{"compound": "BiCl6CuTl", "space_group": "C2", "method": "r²SCAN+rVV10", "computed band gap [eV]": 1.03}
{"compound": "SSeV", "space_group": "R-3m", "method": "r²SCAN+rVV10", "volume-normalised absorption cross-section of a small spherical particle in water over 400–700 nm [μm²/μm³]": 16, "volume-normalised absorption cross-section of a small spherical particle in water over 700–1350 nm [μm²/μm³]": 4.2}
{"compound": "Na2HPO3 (disodium hydrogen phosphite)", "space_group": "P21/c", "method": "r²SCAN shifted to the HSE06 gap", "long-wavelength refractive index": 1.54, "high-frequency dielectric constant ε∞": 2.37, "index of refraction at 589 nm": 1.55, "Δn(λ → ∞)": 0.010, "Δn(589 nm)": 0.010, "Abbe's number": 65}
{"compound": "Ge4La3Zn4", "space_group": "C2/m", "method": "r2SCAN", "average atomic basin volume of lanthanum from Bader analysis [Å^3]": 23.0, "average atomic basin volume of zinc from Bader analysis [Å^3]": 17.4, "average atomic basin volume of germanium from Bader analysis [Å^3]": 24.6}